Calculated properties

wurtzite ZnO (P63mc), Ga on Zn's site next to a vacancy of O, net spin 0 μB at charge +3 and 1 μB at charge +2, in a metastable form at charge +2 by HSE06 (remark: one charge is never the lowest (negative U); the pair isn't bound at some charges; such values missed their lab check) -> relaxation energy (charge +3, from the geometry of charge +2) 1.23 eV, Huang Rhys factor (charge +3, from the geometry of charge +2) 71, effective phonon energy (charge +3, along the +3/+2 configuration coordinate) 15 meV, effective phonon energy (charge +2, along the +3/+2 configuration coordinate) 15 meV, emission width at 0 K (hole capture at charge +2) 0.42 eV